DFT results

bare α-quartz SiO2(0001), dangling bonds closed as Si–O–Si bridges, etch step (*O)3SiF + HF(g) + NH3(g) → (*O)2SiF2 + *OH + NH3(g) (HF breaking the Si-O back bond, with NH3 as the proton's relay; once the site has reacted with 1 HF), 1.44 nm² cell by transition-state theory on HSE06-D3(BJ)//r2SCAN+rVV10 (remark: r2SCAN+rVV10 missed its lab check on barriers; the products lie above the transition state) → log base 10 of the per-second reaction rate constant of the adsorbed species at 25 °C 6.0, log base 10 of the per-second reaction rate constant of the adsorbed species at 250 °C 8.1, log base 10 of the per-second reaction rate constant of the adsorbed species at 600 °C 9.3